compound  space group  case  method  remark  WF [eV]
(110)-oriented monoclinic Y3Sc7 surface  C2/m  thickness t = 9.0 Å  HISS  -  2.9
(110)-oriented monoclinic RuFeP4 surface  P2/m  thickness t = 9.7 Å  r2SCAN+rVV10  -  5.1
(100)-oriented tetragonal LaCu2P2 surface  I4/mmm  thickness t = 3.9 Å  HSE06  doubtful  3.9
(100)-oriented orthorhombic ordered Ba1.5Sr1.5Mg surface  Immm  thickness t = 8.9 Å  PBEsol  -  2.6
NiCu2Si  I-4m2  (100) surface, 7.2 Å film  PBEsol  -  4.8
L12 Ni3Ge  Pm-3m  (311) surface, 6.4 Å film  BEEF-vdW  -  4.8
(010)-oriented monoclinic YNiZn3 surface  P2_1/m  thickness t = 4.0 Å  HSE12s  -  3.4
VPd3Cu2  -  (101) slab, t_film ≈ 13 Å, surface ∥ parent {301}_tet, Au replacing the outermost Cu  HISS  -  4.7
(110)-oriented tetragonal Ti4AgZn surface  P4/mmm  thickness t = 4.2 Å  BEEF-vdW  -  4.2
(11-20)-oriented trigonal SrSn2Ge2 surface  P-3m1  thickness t = 9.6 Å  r2SCAN  -  3.8
(100)-oriented tetragonal BaCo2B2 surface  I4/mmm  thickness t = 12.6 Å  r2SCAN  -  3.4
(11-20)-oriented trigonal Sc3Zn2Ga surface  P-3m1  thickness t = 9.3 Å  PBEsol  -  3.9
HfRhGe  P-62m  (10-10) surface, 5.7 Å film  r2SCAN+SOC  -  4.1
(10-10)-oriented trigonal Rh2Au3Zn4 surface  P-3m1  thickness t = 14.8 Å  r2SCAN+D3(BJ)+SOC  -  4.6
(010)-oriented orthorhombic AuAl surface  Pnma  thickness t = 7.0 Å  HSE06  -  4.2
(110)-oriented tetragonal VPd2Cu surface  P4/mmm  thickness t = 5.8 Å  r2SCAN  -  4.7